DFT results

[rev-vdW-DF2//r²SCAN+rVV10] hydroxylated MgO(111), with 13.1 bridging OH per nm², after replacing 9.8 OH per nm² by Cl, reaction OH(surface) + HCl(g) → Cl(surface) + H2O(g), 0.92 nm² cell (remark: not checked against measurements; a rebuilt layer, which a real surface needn't reach): mean reaction energy between zero coverage and this coverage = 0.27 eV, mean reaction energy between 6.6 nm⁻² and this coverage = 0.43 eV
[r²SCAN+rVV10] O/Si0.5Ge0.5(100)-p(2×2) (buckled dimers) at 19.6 O nm⁻², from the clean surface, reaction 1/2 O2(g) → O(surface), A = 1.23 nm² per surface cell (remark: this method missed its lab check on metals; a rebuilt layer, which a real surface needn't reach; one random arrangement of the alloy): mean reaction energy between zero coverage and this coverage = -4.10 eV, mean reaction energy between 13.1 nm⁻² and this coverage = -3.90 eV
[rev-vdW-DF2//r²SCAN+rVV10] initially bare amorphous Al2O3, after replacing 14.4 O per nm² by S, reaction O(surface) + 1/2 S2(g) → S(surface) + 1/2 O2(g), 1.11 nm² cell (remark: not checked against measurements; a rebuilt layer, which a real surface needn't reach; one patch of a glass that a learned potential made; the slab may be too thin): mean reaction energy between zero coverage and this coverage = 2.41 eV
[rev-vdW-DF2//r²SCAN+rVV10] S-covered Rh(111) at a coverage of 5.4 S atoms/nm², starting from the clean surface, reaction H2S(g) → S(surface) + H2(g), A = 0.75 nm² per surface cell (remark: r2SCAN+rVV10 missed its lab check; r2SCAN+rVV10's magnetism here may be an artefact): mean reaction energy between zero coverage and this coverage = -2.28 eV
[r²SCAN+rVV10] initially unpassivated ZrN(100) with chlorine adsorbed to an areal density of 7.2 atoms/nm², reaction 1/2 Cl2(g) → Cl(surface), A = 0.84 nm² per surface cell (remark: not checked against measurements): mean reaction energy between zero coverage and this coverage = -3.09 eV, mean reaction energy between 4.8 nm⁻² and this coverage = -2.68 eV
[RPBE//r²SCAN+rVV10] initially bare Mo(211), after adsorbing 12.4 S per nm², reaction 1/2 S2(g) → S(surface), 0.97 nm² cell (remark: r2SCAN+rVV10 missed its lab check; a rebuilt layer, which a real surface needn't reach; r2SCAN+rVV10's magnetism here may be an artefact): mean reaction energy between zero coverage and this coverage = -2.27 eV, mean reaction energy between 8.3 nm⁻² and this coverage = -1.21 eV
[RPBE//r²SCAN+rVV10] initially unpassivated GaAs(110) with oxygen adsorbed to an areal density of 13.3 atoms/nm², reaction H2O(g) → O(surface) + H2(g), A = 1.35 nm² per surface cell (remark: r2SCAN+rVV10 missed its lab check on metals; a rebuilt layer, which a real surface needn't reach): mean reaction energy between zero coverage and this coverage = 0.29 eV
[r²SCAN+rVV10] Ge(100)-(2×1):H (one H on each dimer atom) after adsorbing 3.1 HCl per nm², reaction HCl(g) → HCl(surface, split or whole), A = 1.28 nm² per surface cell (remark: this method missed its lab check on metals; a rebuilt layer, which a real surface needn't reach): mean reaction energy between zero coverage and this coverage = -0.52 eV, mean reaction energy between 2.3 nm⁻² and this coverage = -0.22 eV